Computed values

A surface Ir atom (bonded to 9 Ir, and to C of the adsorbate; 1.1 Å below the adsorbate-free surface's top heavy atom) beside intact adsorbed CoCp(CO)2 on Ir(111)-(2×2) with 0.25 ML of O in fcc sites (coverage 0.98 per nm²) was studied in RPBE ΔSCF on r2SCAN+rVV10 geometries (remark: its lab check passed, but had no case like this; at best metastable, as a reacted form is lower; a bond of the surface opens), where its ΔE$_B$(Ir 4f7/2) relative to the substrate line equals 0.13 eV.